Relaxed structures from a DFT study of Al at the coincidence interface of Ru(0001) with Si-terminated 3C-SiC(111)

They can include metastable forms and reference structures, such as a clean host or a free molecule. Learned potentials proposed many of the starting structures, and made any amorphous part.

A slab (AlC36Ru83Si36, net moment 8.7 μB), relaxed in r2SCAN with the first 30 atoms held:
156
Lattice="8.1126 4.6838 0 -8.1126 4.6838 0 0 0 35.72" pbc="T T F"
Si 0.049 0.054 14.022
Si -2.673 1.611 14.022
Si 2.736 1.611 14.022
Si -5.365 3.158 14.022
Si 0.044 3.159 14.022
Si 5.453 3.158 14.022
Si -2.655 4.737 14.022
Si 2.754 4.737 14.022
Si 0.032 6.295 14.022
C 0.943 1.608 14.496
C -1.761 6.291 14.496
C 3.647 6.291 14.496
C -1.761 3.169 14.671
C 3.648 3.169 14.671
C -4.466 4.73 14.707
C 0.943 4.73 14.707
C 6.351 4.73 14.707
C 0.943 7.853 14.671
Ru -1.768 1.61 16.535
Ru -5.817 3.943 16.535
Ru -0.408 3.943 16.535
Ru 5 3.943 16.535
Ru -3.108 3.953 16.535
Ru 2.301 3.953 16.535
Ru -4.472 6.295 16.535
Ru 0.937 6.294 16.535
Ru -0.404 8.637 16.535
Ru 0.943 1.608 16.589
Ru -1.761 6.291 16.589
Ru 3.647 6.291 16.589
Si 0.041 0.045 6.496
Si -2.661 1.607 6.495
Si 2.747 1.607 6.496
Si -5.367 3.17 6.496
Si 0.042 3.17 6.495
Si 5.45 3.17 6.496
Si -2.663 4.729 6.496
Si 2.745 4.729 6.496
Si 0.043 6.291 6.496
C 0.943 1.607 7.086
C -1.761 3.169 7.092
C 3.647 3.169 7.092
C -4.465 4.73 7.093
C 0.943 4.73 7.093
C 6.352 4.73 7.093
C -1.761 6.291 7.086
C 3.648 6.291 7.086
C 0.943 7.853 7.092
Si 0.943 1.608 8.991
Si -1.761 3.169 8.997
Si 3.647 3.169 8.997
Si -4.465 4.73 8.998
Si 0.943 4.73 8.998
Si 6.352 4.73 8.998
Si -1.761 6.291 8.991
Si 3.647 6.291 8.991
Si 0.943 7.853 8.997
C -0.856 1.608 9.605
C -3.565 3.165 9.605
C 1.843 3.165 9.605
C -6.27 4.733 9.605
C -0.862 4.733 9.605
C 4.546 4.733 9.605
C -3.56 6.292 9.605
C 1.849 6.292 9.605
C -0.861 7.849 9.605
Si -0.856 1.608 11.505
Si -3.565 3.166 11.505
Si 1.843 3.166 11.505
Si -6.27 4.733 11.505
Si -0.862 4.733 11.505
Si 4.547 4.733 11.505
Si -3.56 6.292 11.505
Si 1.848 6.292 11.505
Si -0.861 7.849 11.505
C 0.032 0.034 12.114
C -2.647 1.605 12.114
C 2.761 1.605 12.114
C -5.372 3.183 12.114
C 0.036 3.183 12.114
C 5.444 3.183 12.114
C -2.672 4.718 12.114
C 2.736 4.718 12.114
C 0.058 6.289 12.114
Ru -3.103 2.396 18.618
Ru -0.417 2.393 18.614
Ru 2.305 2.396 18.614
Ru -7.166 4.721 18.614
Ru -4.464 4.732 18.621
Ru -1.758 4.72 18.619
Ru 0.944 4.731 18.622
Ru 3.651 4.72 18.619
Ru 6.353 4.732 18.621
Ru -3.122 7.077 18.619
Ru -0.399 7.08 18.618
Ru 2.286 7.077 18.618
Ru -1.756 1.608 20.743
Ru -5.816 3.952 20.743
Ru -3.111 3.951 20.746
Ru -0.406 3.95 20.744
Ru 2.296 3.95 20.742
Ru 5.002 3.951 20.748
Ru -4.464 6.292 20.743
Ru 0.947 6.292 20.747
Ru -0.407 8.637 20.742
Ru 0.946 1.609 20.774
Ru -1.759 6.293 20.757
Ru 3.649 6.293 20.757
Ru -3.11 2.391 22.887
Ru -0.409 2.392 22.889
Ru 2.301 2.392 22.889
Ru -7.166 4.729 22.889
Ru -4.463 4.732 22.908
Ru -1.759 4.731 22.887
Ru 0.946 4.731 22.908
Ru 3.651 4.731 22.887
Ru 6.354 4.732 22.907
Ru -3.111 7.075 22.887
Ru -0.405 7.074 22.887
Ru 2.297 7.074 22.887
Ru -1.76 1.61 25.021
Ru 0.948 1.61 25.034
Ru -5.812 3.95 25.021
Ru -3.11 3.953 25.037
Ru -0.406 3.954 25.021
Ru 2.301 3.954 25.021
Ru 5.005 3.953 25.038
Ru -4.459 6.294 25.021
Ru -1.757 6.294 25.025
Ru 0.947 6.293 25.037
Ru 3.652 6.294 25.025
Ru -0.407 8.634 25.021
Ru -0.395 2.389 27.129
Ru 2.295 2.388 27.129
Ru -7.163 4.741 27.129
Ru -3.109 2.392 27.165
Ru -4.466 4.738 27.169
Ru -1.756 4.735 27.165
Ru 0.949 4.726 27.169
Ru 3.655 4.736 27.166
Ru 6.364 4.738 27.169
Ru -3.104 7.076 27.166
Ru -0.404 7.074 27.165
Ru 2.302 7.075 27.165
Ru -1.784 1.619 29.217
Ru -5.805 3.926 29.218
Ru -3.114 3.956 29.215
Ru -0.423 3.971 29.218
Ru 2.321 3.973 29.217
Ru 5.011 3.956 29.215
Ru -4.43 6.302 29.217
Ru -1.755 6.295 29.21
Ru 0.949 6.289 29.215
Ru 3.653 6.296 29.21
Ru -0.412 8.607 29.217
Al 0.948 1.609 29.372

A slab (AlC36Ru84Si36, net moment 5.7 μB), relaxed in r2SCAN with the first 30 atoms held:
157
Lattice="8.1126 4.6838 0 -8.1126 4.6838 0 0 0 35.72" pbc="T T F"
Si 0.049 0.054 14.022
Si -2.673 1.611 14.022
Si 2.736 1.611 14.022
Si -5.365 3.158 14.022
Si 0.044 3.159 14.022
Si 5.453 3.158 14.022
Si -2.655 4.737 14.022
Si 2.754 4.737 14.022
Si 0.032 6.295 14.022
C 0.943 1.608 14.496
C -1.761 6.291 14.496
C 3.647 6.291 14.496
C -1.761 3.169 14.671
C 3.648 3.169 14.671
C -4.466 4.73 14.707
C 0.943 4.73 14.707
C 6.351 4.73 14.707
C 0.943 7.853 14.671
Ru -1.768 1.61 16.535
Ru -5.817 3.943 16.535
Ru -0.408 3.943 16.535
Ru 5 3.943 16.535
Ru -3.108 3.953 16.535
Ru 2.301 3.953 16.535
Ru -4.472 6.295 16.535
Ru 0.937 6.294 16.535
Ru -0.404 8.637 16.535
Ru 0.943 1.608 16.589
Ru -1.761 6.291 16.589
Ru 3.647 6.291 16.589
Si 0.988 7.774 5
Al 0.025 0.073 6.505
Si -2.667 1.598 6.506
Si 2.743 1.614 6.501
Si -5.373 3.131 6.548
Si 0.051 3.17 6.506
Si 5.446 3.176 6.502
Si -2.657 4.718 6.477
Si 2.753 4.715 6.496
Si 0.079 6.277 6.548
C 0.98 1.669 7.087
C -1.759 3.165 7.091
C 3.655 3.155 7.087
C -4.47 4.715 7.065
C 0.952 4.723 7.09
C 6.28 4.728 7.095
C -1.746 6.288 7.059
C 3.649 6.279 7.084
C 0.976 7.796 7.189
Si 0.948 1.617 8.977
Si -1.76 3.167 8.995
Si 3.648 3.168 8.995
Si -4.468 4.725 8.989
Si 0.949 4.73 9.004
Si 6.341 4.73 8.985
Si -1.756 6.291 8.982
Si 3.644 6.286 8.997
Si 0.937 7.863 9.031
C -0.855 1.606 9.598
C -3.566 3.163 9.602
C 1.846 3.168 9.611
C -6.268 4.741 9.61
C -0.86 4.733 9.602
C 4.541 4.732 9.611
C -3.557 6.286 9.591
C 1.848 6.294 9.62
C -0.87 7.85 9.61
Si -0.856 1.607 11.5
Si -3.566 3.165 11.504
Si 1.844 3.167 11.507
Si -6.268 4.737 11.507
Si -0.861 4.733 11.504
Si 4.544 4.732 11.508
Si -3.559 6.289 11.5
Si 1.849 6.29 11.513
Si -0.866 7.85 11.507
C 0.032 0.034 12.113
C -2.647 1.605 12.113
C 2.764 1.607 12.114
C -5.372 3.185 12.116
C 0.036 3.183 12.113
C 5.441 3.182 12.114
C -2.672 4.717 12.112
C 2.736 4.717 12.12
C 0.056 6.29 12.116
Ru -3.106 2.395 18.617
Ru -0.422 2.392 18.618
Ru 2.303 2.395 18.617
Ru -7.169 4.718 18.618
Ru -4.467 4.73 18.62
Ru -1.761 4.718 18.618
Ru 0.941 4.73 18.62
Ru 3.648 4.718 18.618
Ru 6.349 4.73 18.62
Ru -3.126 7.076 18.617
Ru -0.402 7.079 18.617
Ru 2.283 7.076 18.618
Ru -1.765 1.606 20.745
Ru -5.823 3.947 20.746
Ru -3.118 3.947 20.745
Ru -0.414 3.947 20.746
Ru 2.291 3.947 20.745
Ru 4.994 3.947 20.746
Ru -4.469 6.29 20.745
Ru 0.939 6.29 20.745
Ru -0.413 8.631 20.745
Ru 0.938 1.605 20.759
Ru -1.766 6.289 20.759
Ru 3.642 6.289 20.759
Ru -3.117 2.386 22.89
Ru -0.419 2.387 22.89
Ru 2.291 2.386 22.89
Ru -7.177 4.724 22.89
Ru -4.473 4.727 22.895
Ru -1.769 4.724 22.89
Ru 0.936 4.727 22.895
Ru 3.64 4.724 22.89
Ru 6.344 4.727 22.895
Ru -3.123 7.071 22.89
Ru -0.413 7.07 22.89
Ru 2.285 7.071 22.89
Ru -1.769 1.605 25.027
Ru 0.935 1.604 25.026
Ru -5.826 3.946 25.027
Ru -3.12 3.946 25.027
Ru -0.417 3.946 25.027
Ru 2.288 3.946 25.027
Ru 4.991 3.946 25.027
Ru -4.473 6.289 25.027
Ru -1.769 6.288 25.026
Ru 0.935 6.289 25.027
Ru 3.639 6.288 25.026
Ru -0.416 8.63 25.027
Ru -3.12 2.385 27.163
Ru -0.415 2.386 27.163
Ru 2.288 2.385 27.163
Ru -7.176 4.728 27.163
Ru -4.472 4.728 27.165
Ru -1.768 4.728 27.163
Ru 0.937 4.728 27.165
Ru 3.64 4.728 27.163
Ru 6.345 4.728 27.165
Ru -3.12 7.07 27.163
Ru -0.416 7.069 27.163
Ru 2.289 7.07 27.163
Ru -1.767 1.606 29.208
Ru 0.936 1.605 29.211
Ru -5.825 3.947 29.209
Ru -3.119 3.946 29.208
Ru -0.416 3.947 29.209
Ru 2.289 3.946 29.208
Ru 4.992 3.947 29.209
Ru -4.472 6.29 29.208
Ru -1.768 6.289 29.211
Ru 0.937 6.29 29.208
Ru 3.64 6.289 29.211
Ru -0.415 8.63 29.208
